* 4H-silicon carbide, point defect Sb_C, lattice site of multiplicity 2 and Wyckoff letter b, bonded to 4 Si, bond lengths averaging 1.88 Å: r2SCAN unpaired electrons (charge +1) 0.0, unpaired electrons (charge 0) 1, local moment on the Sb atom (charge 0, in its PAW sphere) 0.01 μB
* cubic STO (space group Pm3̄m, cubic), point defect Ni_Ti: r2SCAN unpaired electrons (charge 0) 0.0, unpaired electrons (charge -2) 2, local moment on the Ni atom (charge -2, in its PAW sphere) 1.64 μB
* tetragonal BaTiO3 (space group P4mm), Rh on Ti's site: r2SCAN (remark: the perfect host is probably unstable at 0 K; the spin is unsure) unpaired electrons (charge +2) 3, unpaired electrons (charge +1) 2, unpaired electrons (charge 0) 1, unpaired electrons (charge -1) 0.0, unpaired electrons (charge -2) 1, local moment on the Rh atom (charge +2, in its PAW sphere) 1.39 μB
* rutile germania, point defect Si_O: r2SCAN unpaired electrons (charge +4) 0.0, unpaired electrons (charge +2) 0.0, unpaired electrons (charge +1) 1
* InAl7N8 (space group Cm), Nb on In's site, an ordered alloy: r2SCAN (remark: the spin is unsure) unpaired electrons (charge +2) 0.0, unpaired electrons (charge +1) 1, unpaired electrons (charge 0) 2, local moment on the Nb atom (charge +1, in its PAW sphere) 0.71 μB, local moment on the Nb atom (charge 0, in its PAW sphere) 1.34 μB
* BN (space group F-43m), Fe on B's site: r2SCAN unpaired electrons (charge +1) 0.0, unpaired electrons (charge -1) 4, unpaired electrons (charge -2) 3, local moment on the Fe atom (charge -1, in its PAW sphere) 3.17 μB, local moment on the Fe atom (charge -2, in its PAW sphere) 2.23 μB
* 2H-tungsten diselenide, point defect Ru_W: r2SCAN+rVV10 (remark: the spin is unsure; a lower state may be missing) unpaired electrons (charge -1) 1, local moment on the Ru atom (charge -1, in its PAW sphere) 0.29 μB
* 2H-tungsten disulfide, point defect Ce_W: r2SCAN+rVV10 (remark: the spin is unsure) unpaired electrons (charge -1) 1, unpaired electrons (charge -2) 0.0, local moment on the Ce atom (charge -1, in its PAW sphere) 0.12 μB
* corundum (aluminum oxide), point defect Pᵢ: r2SCAN (remark: the spin is unsure; a lower state may be missing) unpaired electrons (charge +5) 0.0, unpaired electrons (charge +4) 1, unpaired electrons (charge +3) 0.0, unpaired electrons (charge +1) 0.0, unpaired electrons (charge -1) 0.0, unpaired electrons (charge -3) 0.0
* cubic dysprosia, point defect Nᵢ: r2SCAN (remark: the spin is unsure; a lower state may be missing; the guest may have taken a host atom's site) unpaired electrons (charge -3) 0.0
* CuAu-ordered GaAlAs₂, point defect Cr_Ga, ordered phase of the alloy: r2SCAN unpaired electrons (charge +1) 2, unpaired electrons (charge 0) 3, unpaired electrons (charge -1) 4, unpaired electrons (charge -2) 5, local moment on the Cr atom (charge +1, in its PAW sphere) 2.63 μB, local moment on the Cr atom (charge 0, in its PAW sphere) 2.99 μB
* GeAsSe (space group Pnna, orthorhombic), point defect B_Se: r2SCAN+rVV10 unpaired electrons (charge +1) 0.0, unpaired electrons (charge 0) 1, unpaired electrons (charge -1) 0.0, unpaired electrons (charge -2) 1, unpaired electrons (charge -3) 0.0, local moment on the B atom (charge 0, in its PAW sphere) 0.02 μB
* ScAl₇N₈ (space group Cm, monoclinic), point defect C_N, ordered alloy, Wyckoff 4b, NN: 3 Al + 1 Sc, d_avg = 1.91 Å: r2SCAN (remark: the spin is unsure) unpaired electrons (charge +5) 0.0, unpaired electrons (charge +4) 1, unpaired electrons (charge +3) 0.0, unpaired electrons (charge 0) 1, unpaired electrons (charge -1) 0.0, local moment on the C atom (charge +4, in its PAW sphere) 0.33 μB
* MgO (magnesium oxide) (space group Fm3̄m, cubic), point defect B_Mg: r2SCAN unpaired electrons (charge +1) 0.0, unpaired electrons (charge 0) 1, unpaired electrons (charge -1) 0.0, local moment on the B atom (charge 0, in its PAW sphere) 0.42 μB
* 2H-molybdenum disulphide, point defect Ga_Mo: r2SCAN+rVV10 (remark: the spin is unsure) unpaired electrons (charge 0) 1, local moment on the Ga atom (charge 0, in its PAW sphere) 0.01 μB
* Si2ON2 (space group Cmc21), P on N's site: r2SCAN unpaired electrons (charge +1) 1, unpaired electrons (charge 0) 0.0, unpaired electrons (charge -2) 0.0, local moment on the P atom (charge +1, in its PAW sphere) 0.37 μB